At the DFT (r2SCAN) level, Pt4FeW (P4/mmm, No. 123) shows a mean W Bader volume of 12.8 Å3, a mean Fe Bader volume of 9.6 Å3 and a mean Pt Bader volume of 16.7 Å3.
According to r2SCAN+rVV10, LaSAt (R-3m, No. 166) has a mean La Bader volume of 22.3 Å3, a mean S Bader volume of 30.6 Å3 and a mean At Bader volume of 55.5 Å3.
According to DFT (r2SCAN), Al3Cu2La (Cmcm, No. 63) has a mean La Bader volume of 24.3 Å3, a mean Cu Bader volume of 20.3 Å3 and a mean Al Bader volume of 14.1 Å3.
According to r2SCAN+rVV10, Al2MnTe4 (Pnma, No. 62) has a mean Mn Bader volume of 14.1 Å3, a mean Al Bader volume of 8.8 Å3 and a mean Te Bader volume of 43.0 Å3.
At the r2SCAN+rVV10 level, Ca2AuSb (Fm-3m) shows a mean Ca Bader volume of 14.3 Å3, a mean Au Bader volume of 33.9 Å3 and a mean Sb Bader volume of 40.8 Å3.
According to DFT (r2SCAN), Y3Co3In (Cmcm) has a mean Y Bader volume of 16.9 Å3, a mean Co Bader volume of 21.8 Å3 and a mean In Bader volume of 25.9 Å3.
At the DFT (r2SCAN) level, CdNi4Th (F-43m, No. 216) shows a mean Th Bader volume of 19.6 Å3, a mean Ni Bader volume of 13.2 Å3 and a mean Cd Bader volume of 16.8 Å3.
At the r2SCAN+U level, Nb3MnO8 (Cm, No. 8) shows a mean Mn Bader volume of 10.8 Å3, a mean Nb Bader volume of 9.9 Å3 and a mean O Bader volume of 15.1 Å3.
At the r2SCAN+U level, Sc2Cu2Ra4O9 (Fmmm, No. 69) shows a mean Ra Bader volume of 27.0 Å3, a mean Cu Bader volume of 16.1 Å3, a mean Sc Bader volume of 8.4 Å3 and a mean O Bader volume of 14.1 Å3.
At the DFT (r2SCAN) level, MnCuKSe3 (P21/m, No. 11) shows a mean K Bader volume of 21.5 Å3, a mean Cu Bader volume of 13.1 Å3, a mean Mn Bader volume of 10.8 Å3 and a mean Se Bader volume of 31.3 Å3.
According to DFT (r2SCAN), Pd9Ca2Sr (R-3m, No. 166) has a mean Sr Bader volume of 17.8 Å3, a mean Ca Bader volume of 13.4 Å3 and a mean Pd Bader volume of 19.8 Å3.
At the DFT (r2SCAN) level, ZnFe3C (R-3m, No. 166) shows a mean Fe Bader volume of 11.2 Å3, a mean Zn Bader volume of 13.9 Å3 and a mean C Bader volume of 9.2 Å3.
According to r2SCAN+rVV10, Ga2PbCl6 (C2/c, No. 15) has a mean Pb Bader volume of 25.7 Å3, a mean Ga Bader volume of 15.4 Å3 and a mean Cl Bader volume of 32.8 Å3.
At the DFT (r2SCAN) level, Ga8ZnAg2 (C2/m, No. 12) shows a mean Ag Bader volume of 20.6 Å3, a mean Zn Bader volume of 14.2 Å3 and a mean Ga Bader volume of 18.9 Å3.
According to DFT (r2SCAN), EuRbO2 (R-3m, No. 166) has a mean Rb Bader volume of 23.9 Å3, a mean Eu Bader volume of 15.8 Å3 and a mean O Bader volume of 16.1 Å3.
According to DFT (r2SCAN), Ga7CuLa2 (P4mm, No. 99) has a mean La Bader volume of 22.9 Å3, a mean Cu Bader volume of 16.6 Å3 and a mean Ga Bader volume of 19.2 Å3.